YRuGa5 intermetallic (#123) | DFT-PBEsol | density of states within about 0.2 eV of the Fermi level: 0.328 states/eV per atom | shear modulus (Hill average): 56.63 GPa | Young's modulus (Hill average): 142.8 GPa | elastic constant C11: 188.2 GPa | elastic constant C12: 34.38 GPa | elastic constant C13: 70.91 GPa
AgZn4 intermetallic (#12) | rVV10 | density of states within about 0.2 eV of the Fermi level: 0.289 states/eV per atom
cobalt aluminum germanide Co2AlGe2 (#164) | DFT-HSE06 | density of states within about 0.2 eV of the Fermi level: 0.264 states/eV per atom | shear modulus (Hill average): 76.62 GPa | Young's modulus (Hill average): 197.7 GPa | elastic constant C11: 235.7 GPa | elastic constant C12: 74.62 GPa | elastic constant C13: 113.8 GPa
lanthanum palladium manganese germanide LaPdMnGe2 (#119), (110)-plane biaxial strain: +1% | DFT-r2SCAN | density of states within about 0.2 eV of the Fermi level: 0.312 states/eV per atom | spin polarisation near the Fermi level: 11.52 % | largest spin moment on one atom: 4.008 μB | energy relative to the unstrained cell: 1.949 meV/atom | mean in-plane stress, positive in tension: 1.615 GPa
Nb2VMo intermetallic (#225) | optB86b-vdW | density of states within about 0.2 eV of the Fermi level: 1.257 states/eV per atom | mean Fermi velocity: 4.874 10⁵ m/s
ordered PbGe0.25Sn0.75 (#35), uniaxial [001] strain of +1.2% | DFT-PBEsol | density of states within about 0.2 eV of the Fermi level: 0.203 states/eV per atom | energy relative to the unstrained cell: 0.530 meV/atom | uniaxial stress, positive in tension: 0.330 GPa
Ag2CuRu intermetallic (#119) | DFT (LDA) | density of states within about 0.2 eV of the Fermi level: 1.205 states/eV per atom | mean Fermi velocity: 1.611 10⁵ m/s | spin polarisation near the Fermi level: -44.50 % | largest spin moment on one atom: 0.958 μB
L21 TiFe2Sn, +1.8% [001]/[110] shear strain | DFT (LDA) | density of states within about 0.2 eV of the Fermi level: 0.234 states/eV per atom | mean Fermi velocity: 1.575 10⁵ m/s | energy relative to the unstrained cell: 1.573 meV/atom | shear stress: 2.169 GPa
In4NSb3 (#38) | DFT-r2SCAN | density of states within about 0.2 eV of the Fermi level: 0.275 states/eV per atom
ordered InP0.5Sb0.5 (#12) | BEEF-vdW | density of states within about 0.2 eV of the Fermi level: 0.505 states/eV per atom | mean Fermi velocity: 7.280 10⁵ m/s | shear modulus (Hill average): 18.36 GPa | Young's modulus (Hill average): 49.07 GPa | Poisson's ratio (Hill average): 0.336 | longitudinal speed of sound in a polycrystal: 3.468 km/s
CaFeMnGe2 (I-4m2) | mBEEF | density of states within about 0.2 eV of the Fermi level: 0.672 states/eV per atom | spin polarisation near the Fermi level: -24.16 % | largest spin moment on one atom: 3.551 μB
L12 Ni3Fe (Pm-3m), -3% uniaxial strain along [110] | DFT-PBEsol | density of states within about 0.2 eV of the Fermi level: 0.742 states/eV per atom | mean Fermi velocity: 2.965 10⁵ m/s | spin polarisation near the Fermi level: -57.81 % | largest spin moment on one atom: 2.845 μB | energy relative to the unstrained cell: 10.05 meV/atom | uniaxial stress, positive in tension: -10.81 GPa [lab value: unstrained Ni3Fe (Pm-3m): ordered moment 3 μB (for Fe, ordered alloy, approximate value, neutron scattering)]
beryllium silver tin telluride BeAg2SnTe4 (#121) | DFT-r2SCAN | density of states within about 0.2 eV of the Fermi level: 0.095 states/eV per atom
TaNb3AsBi3 (#25), under uniaxial strain of +2.4% in the [010] direction, other dimensions fixed | optB86b-vdW | density of states within about 0.2 eV of the Fermi level: 0.320 states/eV per atom
tantalum tungsten boride Ta2WB6 (#166) | DFT-r2SCAN | density of states within about 0.2 eV of the Fermi level: 0.361 states/eV per atom
YAgZn2 intermetallic (#225) | WC | density of states within about 0.2 eV of the Fermi level: 0.370 states/eV per atom | mean Fermi velocity: 6.271 10⁵ m/s